According to HSE, the (010) facet of Ga2Al2NP3 (Cm, no. 8) (5.5 Å film) has an ionisation energy of 5.78 eV.
At the MS-B86bl level, the (11-20) facet of Sr2CuSi (R3m, no. 160) (8.3 Å film) shows a calculated E_gap of 0.00 eV.
According to HSEsol, a 2D form of HfSn4S9Se (Cm, no. 8) (1 layer) has an electron affinity χ of 5.50 eV.
At the r²SCAN level, the neutral Ga vacancy (VGa) in Ba2GaBi5 (I4mm, no. 107) (32-atom cell) shows a mean density of states in a window of roughly ±0.4 eV centred on E_F of 0.503 states/eV per atom.
At the HSE level, the (100) facet of Cs2AgBiCl6 (I4/m, no. 87) (15.1 Å film) shows an electron affinity χ of 3.70 eV.
According to EAM (force field), the (11-20) facet of FeCo3Pd2 (P3m1, no. 156) (5.2 Å film) has a surface energy of 1.91 J m⁻².
At the PET-OMAD-S (machine-learned potential) level, the (110) facet of TiNb4 (C2/m, no. 12) (13.0 Å film) shows a surface energy of 2.21 J m⁻².
According to r²SCAN, the (101) surface of Sc3Rh2Pt (P4/mmm) (9.1 Å film) has a workfunction of 3.29 eV.
According to GGA-PBEsol, Ta incorporated on the Cd sublattice (TaCd) in rhombohedral CdSnO3 (1 in 8) has a substitutional energy of -1.79 eV.
According to r²SCAN, PtF3 (P321, no. 150) has a mean density of states in a window of roughly ±0.4 eV centred on E_F of 0.368 states/eV per atom.
According to LDA, the (101) facet of NbSn2 (I4/mcm, no. 140) (6.5 Å film) (remark: doubtful: it includes the strain energy of another functional's geometry) has a surface energy of 1.32 J m⁻².
At the GGA-PBEsol level, Co incorporated on the Mn sublattice (CoMn) in Mn3Pt (Pm-3m, no. 221) (1 in 24) (remark: doubtful: the cells may be in different spin or electronic states, so their differences needn't come from the stated change) shows a total spin magnetic moment of the cell of 13.17 Bohr magnetons.
At the PET-OMat-S (machine-learned potential) level, Sr5Zn2 (C2/c, no. 15) (remark: without LO-TO splitting) shows a highest Γ-point phonon frequency of 116 1/cm.
According to HSE, Ag incorporated on the Mg sublattice (AgMg) in Mg4As3 (I-43d, no. 220) (1 in 16) has a substitutional energy of -0.05 eV.
At the PBEsol+D3 level, a neutral Na-on-Li antisite in NaLiH2S2 (C2) (24-atom cell, from the pure elements) (remark: doubtful: it includes the strain energy of another functional's geometry) shows a defect formation enthalpy ΔH_f of 0.39 eV.
According to r2SCAN+D3(BJ), a neutral interstitial Li atom (Li_i) in HfNbPtS6 (P3m1, no. 156) (36-atom cell) has a mean density of states in a window of roughly ±0.4 eV centred on E_F of 0.271 states/eV per atom.
According to HSE06+D3(BJ), the neutral S vacancy (Vac_S) (site 1 of 4) in VMo2TaS8 (P-6m2, no. 187) (36-atom cell) has a mean density of states in a window of roughly ±0.4 eV centred on E_F of 0.128 states/eV per atom, a spin polarisation near the Fermi level of -25.04 %, a total spin magnetic moment of the cell of 5.661 Bohr magnetons and a largest single-site spin moment (m_max) of 1.174 Bohr magnetons.
At the r²SCAN level, Cd4Hg2Se3Te3 (Pm, no. 6) shows a unit cell dimension a of 7.772 angstrom, a b-axis lattice constant of 4.500 angstrom and a unit cell dimension c of 11.00 angstrom.
According to GGA-PBEsol, the (001) facet of Mn3Si (Pmmn, no. 59) (12.7 Å film) (remark: doubtful) has a mean density of states in a window of roughly ±0.2 eV centred on E_F of 0.995 states/eV per atom, a spin polarisation near the Fermi level of 5.89 % and a largest single-site spin moment (m_max) of 2.489 Bohr magnetons.
At the MS-B86bl level, the (100) facet of KRh2P2 (I4/mmm, no. 139) (3.9 Å film) (remark: doubtful: it includes the strain energy of another functional's geometry) shows a surface energy of 1.03 J m⁻².
At the SevenNet-0 (machine-learned potential) level, Na substituting for Zr in ZrIrPt2 (P4/mmm) (1 in 8) shows a substitutional energy of 3.16 eV.
At the r²SCAN level, BaSrCuSi2O7 (P2_1, no. 4) (remark: doubtful) shows an electron effective mass m* of 2.19 m_e.
According to DD-RSH-CAM, a neutral Cd vacancy in CdZnS2 (P-4m2) (32-atom cell) has a calculated E_gap (HOMO-LUMO) of 0.000 eV.
According to LDA, a (110) film of Au2Al (about 8 Å thick, with Mg for the outermost Al) has a calculated E_gap of 0.00 eV.